According to r2SCAN+SOC, neutral nitrogen in an interstitial position in La5Ag2Sb (space group I4/mcm) (pure-element reservoirs, 32-atom supercell) (remark: doubtful: it includes the strain energy of another functional's geometry) has an E_form of -2.95 eV.

According to PBEsol, a neutral germanium vacancy in La8Ge3Se5 (space group R-3m) (pure-element reservoirs, 32-atom supercell) has an E_form of 2.43 eV.

According to SCAN+rVV10, neutral hydrogen in an interstitial position in ordered CaSe0.8Te0.2 (space group I4/m) (pure-element reservoirs, 30-atom supercell) (remark: doubtful: it includes the strain energy of another functional's geometry) has an E_form of 1.89 eV.

According to optB86b-vdW, a neutral Pt-on-Au antisite in Sr2Pt3AuSi4 (space group P-4m2) (40-atom cell, from the pure elements) (remark: doubtful: it includes the strain energy of another functional's geometry) has an E_form of -1.04 eV.

At the HSE06 level, a neutral arsenic vacancy (site 2 of 3) in ordered In0.125Ga0.875As0.375Sb0.625 (space group Pm) (pure-element reservoirs, 32-atom supercell) (remark: doubtful: it includes the strain energy of another functional's geometry) shows an E_form of 2.79 eV.

According to optB88-vdW, neutral carbon in an interstitial position in Sr2MgIr4Ge3 (space group P-4m2) (pure-element reservoirs, 30-atom supercell) (remark: doubtful: it includes the strain energy of another functional's geometry) has an E_form of 2.01 eV.

According to r2SCAN+SOC, a neutral nitrogen vacancy (next to 3 Ge and 1 Si) in HfGe3Si2N8 (space group R3m) (pure-element reservoirs, 28-atom supercell) (remark: doubtful: it includes the strain energy of another functional's geometry) has an E_form of 3.95 eV.

According to HSE06, a neutral palladium vacancy in BaMg4Pd (space group Pmma) (pure-element reservoirs, 24-atom supercell) (remark: doubtful: it includes the strain energy of another functional's geometry) has an E_form of 2.33 eV.